First-principles data

AgInMo2O8 (space group I-4), at 10 GPa | HSE06@PBE | theoretical smallest valence-to-conduction band gap at the same k-point: 2.390 eV
SrPbTi2O6 (space group Imm2), uniaxial [001] strain of +1.5% | PBE+U | theoretical bandgap: 2.70 eV; vs expt.: Pb0.5Sr0.5TiO3 (alloy): optical gap 3.55 eV (film)
Cr3RuAs4 (space group P2/m) | rev-vdW-DF2 | net magnetic moment μ: 0.91 μB/atom
Cs3Cl2Br (space group Immm), uniaxial [100] strain of -3.6%, laterally clamped | hybrid DFT (HSE06) | theoretical bandgap: 5.90 eV
BiSb3SeTe5 (space group Cm) | SevenNet-0+D3(BJ) (machine-learned potential) | average volume per atom: 31.1 Å^3/atom
ZrAlInC (space group P-6m2) | DFT (r2SCAN) | mass per unit volume: 6.057 g/cc | ⟨dNN⟩: 2.410 angstrom | lattice parameter a: 3.287 angstrom | c-axis lattice parameter: 14.36 angstrom | average distance from the Al site to its 3 nearest neighbors: 2.106 angstrom
ZrTa3Si2 (space group Pmc2_1) | DFT-PBE | formation energy from the elements: -0.60 eV/atom
monoclinic CsHSO4 | DFT-PBEsol | effective mass of electrons: 0.49 m₀
BaTiO3 (space group Pm-3m), using the PbTiO3 cell parameters | DFT-PBEsol (remark: doubtful) | lowest zone-center optical phonon frequency (negative if imaginary): -64.29 cm-1
W (space group Im-3m) | LDA (VWN)+SOC | theoretical bandgap: 0.00 eV; vs expt.: band gap 0 eV (a metal, no gap)
ordered Ga0.5Al1.5Se3 (space group Cm) | DFT-PBEsol | theoretical bandgap: 1.05 eV
In3PAs2 (space group Cmc2_1) | DFT-PBEsol (remark: without LO-TO splitting) | ω_max(Γ): 315 cm-1